Calculated properties

When tetragonal TaPt₆Sb (#123) is calculated with r2SCAN, the formation energy is -0.42 eV/atom.
We ran PBEsol on ZrSi4C5 (P3m1) and found that its formation energy is -0.11 eV/atom.
When hexagonal V₄HfSiN₂ (#187) is calculated with r2SCAN+rVV10, the formation energy is -0.80 eV/atom.
We ran OFR2 on rhombohedral MoCo₃Si₄ (#146) (remark: doubtful: it includes the strain energy of another functional's geometry) and found that its formation energy is -0.38 eV/atom.
When hexagonal ZrMn₆AlIn₃Sn₂ (#187) (ferromagnetically ordered) is calculated with r2SCAN (remark: doubtful: it includes the strain energy of another functional's geometry), the formation energy is -0.03 eV/atom.
We ran HSE06 on orthorhombic PbHfSe₃ (#38) and found that its formation energy is -0.96 eV/atom.
When trigonal ScInSe₂ (#164) is calculated with SCAN, the formation energy is -1.30 eV/atom.
When hexagonal TaPd₂Al (#194) is calculated with r2SCAN, the formation energy is -0.47 eV/atom.
When monoclinic ordered Ta₀.₃Nb₀.₇ (#12) is calculated with HSE06 (remark: doubtful: it includes the strain energy of another functional's geometry), the formation energy is 0.00 eV/atom.
When monoclinic Pb₂WTiO₆ (#12) is calculated with HSE06, the formation energy is -1.86 eV/atom.
We ran HSE06 on NaAcFeH6 (P3m1) and found that its formation energy is -0.37 eV/atom.
When CeRu4Sb12 (Im-3) is calculated with PBEsol, the formation energy is -0.35 eV/atom.
We ran PBEsol on CaCdPH (R-3m) and found that its formation energy is -0.60 eV/atom.
When trigonal RbAgSiF₆ (#149) is calculated with PBEsol, the formation energy is -2.69 eV/atom.
We ran r2SCAN on tetragonal Zr₅Ni₃ (#123) and found that its formation energy is -0.27 eV/atom.
When hexagonal Mg₄NiPdGe₂ (#187) is calculated with RPA@r2SCAN, the formation energy is -0.34 eV/atom.